encounter complex in the gas-phase silyl-transfer reaction between ScCl$_3$ and SiHCl$_3$ yielding Sc(SiCl$_3$)Cl$_2$ and HCl, singlet by ωB97M-V//ωB97X-D3(BJ) (remark: not checked against measurements) => H(298 K) − ΣH(free reactants, 298 K) -58.8 kJ mol⁻¹
isolated neutral N–La diatomic system, lowest electronic state found by scalar-relativistic r2SCAN => energy separation of the two lowest-lying electronic configurations found at an internuclear distance of 0.9 Å 0.17 eV, energy separation of the two lowest-lying electronic configurations found at an internuclear distance of 1 Å 0.59 eV
prereaction complex for the insertion TaI$_5$(g) + SiH$_2$(g) → Ta(SiH$_2$I)I$_4$(g), singlet by ωB97M-V//ωB97X-D3(BJ) (remark: not checked against measurements) => H(298 K) − ΣH(free reactants, 298 K) -130.1 kJ mol⁻¹
amorphous AlF$_3$, reaction Al* + F* + SiBr4(g) → AlBr* + SiFBr3(g) at a top Al atom (originally bonded to 5 F), 1.39 nm² cell by ωB97M-V//r2SCAN+rVV10 (remark: not checked against measurements; one site of one small amorphous model) => reaction energy of the ligand's uptake -0.21 eV
first intermediate in the aqueous cleavage of the Si-O bond of Si(NH2)2(OH)-OSiH3 (a cluster model of silicon oxynitride) by H3PO4, 3 further explicit waters, etchant at 1 mol/L, associative path; at this point: adduct by B3LYP-D4/C-PCM => interatomic distance r(Si-O) for the bond to the departing group 1.660 Å
dimerized silicon (100)-(2×1) whose dimers each carry one hydrogen atom and one OH group, the latter always on the same side of the row, reaction O-H* + MgCp2 → O-Mg(C5H5)* + CpH (first ligand exchange), 1.18 nm² cell by HSE06-D3(BJ)//r2SCAN+rVV10 with a ωB97M-V cluster correction (remark: r2SCAN+rVV10 missed its lab check on barriers; a higher saddle may lie on the way) => E(TS) − E(adsorbed reactants) 0.37 eV, transition state energy E$_{TS}$ referenced to the non-interacting reactants -0.38 eV, reverse barrier from the adsorbed products 0.68 eV, overall barrier E$_b$ (biggest climb from any state to a downstream state, up to and including desorption) 0.37 eV
pristine (100) surface of TiN, reaction MoOCl4 → MoOCl3* + Cl* at a full inhibitor layer of ethanol (bound by EtOH → C2H5O* + ½ H2; 6.7 per nm²), 1.78 nm² cell, gas at 10 Pa by transition-state theory on rev-vdW-DF2//r2SCAN+rVV10 (remark: not checked against measurements; each molecule is taken to wait as the bound ion; the adsorbed precursor is ionized, so this holds only at about one per cell; with estimated vibrations) => Arrhenius E$_a$ of the reaction from the adsorbed state at 400 °C 0.90 eV, decadic logarithm of the rate coefficient in s⁻¹ for reaction out of the adsorbed state at 400 °C 4.1, log10 of the gross forward rate per site in s⁻¹ at 400 °C, not corrected for the reverse reaction 1.1
Si$_{32}$P$_4$O$_{74}$ model of phosphosilicate glass with one phosphorus atom per eight silicon atoms, one Kr atom by transition-state theory on r2SCAN+rVV10 (remark: not checked against measurements; the glass is a bond-switching model; uncertain by an order of magnitude or more; a real film may be far more permeable; in some cells the gas only turns or shifts at the saddle, or counted from a lower form of the glass) => 5-cell median of log₁₀ permeability at 25 °C in the dilute limit, with permeability in mol·m/(m²·s·Pa) -40.0, 5-cell median of log₁₀ permeability at 200 °C in the dilute limit, with permeability in mol·m/(m²·s·Pa) -30.5, 5-cell median of log₁₀ permeability at 400 °C in the dilute limit, with permeability in mol·m/(m²·s·Pa) -25.7, 5-cell median of log₁₀ permeability at 900 °C in the dilute limit, with permeability in mol·m/(m²·s·Pa) -20.8
silicon vacancy close to the Si(001)/HfO$_2$ interface, 8.5 Å into the Si from interface 1, the upper (001) face of Si against HfO2, at a site bonded to 4 Si by DFT-HSE06 (remark: one site in one model; this method missed its lab check) => isotropic 29Si hyperfine parameter at the most spin-polarized atom in charge state +1 -279.8 MHz
C in place of one W atom 4.6 Å below the W(100) surface, C relaxes off the site by r2SCAN+rVV10 on rescaled rev-vdW-DF2 geometries (remark: the same calculation in rev-vdW-DF2 missed its lab check on pure metals) => substitutional defect formation energy (μ_C from gaseous CH$_4$ minus 2 H$_2$, μ_W from bulk solid W) 4.62 eV
amorphous InGaZnO$_4$, Zn atom (bonded to 4 O at 1.94 to 2.08 Å), defect-free, quenched sample 3 by r2SCAN with semicore states (remark: such values missed their lab check; a learned potential made the glass) => nuclear quadrupole coupling constant C_Q of ⁶⁷Zn 14.5 MHz
the reaction Al(CH3)Cl* → Al(CH3)* + Cl* on Al/Co-terminated CoAl(110) by harmonic transition-state theory on RPBE//rev-vdW-DF2 => log10(k$_f$/s⁻¹) at 200 °C 10.6, log10(k$_f$/s⁻¹) at 300 °C 10.8, log10(k$_f$/s⁻¹) at 400 °C 11.0, lg(k$_{rev}$/s⁻¹) at 300 °C, site-normalised, unit coverages 9.4
zinc-blende SiGe (space group F$\bar{4}$3m), vacancy-fluorine pair (V$_{\mathrm{Ge}}$–F$_{\mathrm{i}}$), an ordered alloy, charge -2, spin 1/2, about Cs symmetry, nucleus: Si with 4 Ge at 2.39 to 2.41 Å, 2.39 Å from the atom with the most spin, mean of 2 alike by DD-PBE0 on HSE06 geometries => Voronoi spin population of the atom 0.030 electrons
aqueous conversion of [VOF2(H2O)3]⁺ (distorted octahedral, singlet) to [VOF2(H2O)2]⁺ (square pyramidal, singlet), balanced by liquid water by r2SCAN-D4/SMD//B3LYP-D4 with no outer waters (remark: not checked against measurements) => ΔG° at 25 °C 15.3 kJ mol⁻¹
electron-attachment-induced fragmentation of vapor-phase AlCl(NH2)2 into Al(NH2)2⁻ and neutral Cl by PBE0-D3(BJ)//ωB97X-D3(BJ) (remark: not checked against measurements) => 0 K thermochemical threshold energy 4.17 eV
hydroxylated m-ZrO$_2$($\bar{1}$11) surface (4.5 bridging OH/nm²), tetrakis(dimethylamido)hafnium adsorbed on a full inhibitor layer of ethanol (bound by EtOH + OH* → C2H5O* + H2O; 4.5 per nm²), less one molecule per cell,, 1.33 nm² cell by rev-vdW-DF2//r2SCAN+rVV10 (remark: not checked against measurements; includes a rearrangement of the surface) => molecular adsorption energy (negative if bound) -0.74 eV
isolated Zn atom on a suspended pristine 1T-HfS$_2$ monolayer, where it lands by r2SCAN+rVV10 => net Bader charge of Zn 0.12 e, m$_{Hirshfeld}$(Zn) 0.00 μ_B, net magnetic moment (spin) 0 μ_B, d$_{min}$(Zn–S) 3.23 Å
Cu$_2$SrAs$_2$ (space group I4/mmm), r2SCAN structure by LAK => ballistic-limit conductance per cross-sectional area, current crossing the (001) plane 0.324 ×10¹⁵ S/m², ballistic-limit conductance per cross-sectional area, current crossing the (100) plane 0.392 ×10¹⁵ S/m², ballistic-limit conductance per cross-sectional area, current crossing the (110) plane 0.391 ×10¹⁵ S/m², ballistic-limit conductance per cross-sectional area, current crossing the (101) plane 0.380 ×10¹⁵ S/m², ballistic-limit conductance per cross-sectional area, current crossing the (111) plane 0.388 ×10¹⁵ S/m²
gas-phase dissociation SiMe2(OtBu)⁻ → SiMe(OtBu) + CH3⁻ by ωB97M-V//ωB97X-D3(BJ) (remark: not checked against measurements) => ΔE$_{diss}$(0 K) 3.09 eV
reaction MoH2Cp2* → MoHCp2* + H* on Mo(110) precovered with 11.4 NH per nm², 1.75 nm² cell by harmonic transition-state theory on optB88-vdW//rev-vdW-DF2 (remark: the same calculation in rev-vdW-DF2 missed its lab check on clean surfaces' barriers; may be too fast, as any rise to the separated fragments isn't counted) => log10 of the reactive sticking coefficient at 300 °C, neglecting site blocking by the layer -11.9
bare (110) surface of rutile SnO$_2$, ligand transfer O* + SOCl2 → O-SOCl* + Cl*, which hands Cl to a top Sn atom (originally bonded to 5 O), 1.29 nm² cell by r2SCAN+rVV10 (remark: sensitive to the slab's thickness) => new chlorine–tin bond length in the product 2.36 Å, new sulfur–oxygen bond length in the product 1.57 Å
w-Al$_{0.67}$Sc$_{0.33}$N with 4.17% As on the anion sublattice, stress-free, one quasi-random Al32Sc16N46As2 cell by r2SCAN+rVV10 => mass density 3.459 g/cm³, effective polar phonon wavenumber perpendicular to c 586 cm^-1, ω$_{eff}$,∥ of the polar phonons (∥ c) 497 cm^-1
Pd2Al3 (space group P-3m1), Al vacancy, site of multiplicity 1 and symmetry -3m. by PBEsol + dilute-defect thermodynamics (remark: the same calculation in r2SCAN missed its lab check on diffusion in compounds) => apparent activation energy of defect formation at 300 °C in the perfectly stoichiometric compound 2.09 eV, apparent defect formation energy at 300 °C, 0.2 at.% excess Al 2.34 eV, apparent defect formation energy at 300 °C, 0.2 at.% excess Pd 1.78 eV
the gas-phase dissociative electron attachment e⁻ + GaMe2(SiCl3) → GaMe(SiCl3) + CH3⁻ by PBE0-D3(BJ)//ωB97X-D3(BJ) (remark: not checked against measurements) => 0 K thermochemical threshold energy 3.14 eV